Task: estimate the r2SCAN meta-GGA result for C on Ga's site next to Ca on Ga's site in wurtzite GaN [P63mc].
Answer: minimum computed energy of the pair at 4.5 Å relative to the pair at its shortest separation (total charge 0) 1.22 eV